Computed values

Cd3Hg2S3Se2 [R3m] by PET-OMat-S (machine-learned potential) (remark: without LO-TO splitting) -> highest optical phonon frequency at Γ 271 cm-1
BiTlNaCs [R3m] by DFT (PBEsol) (remark: without LO-TO splitting) -> highest optical phonon frequency at Γ 181 cm-1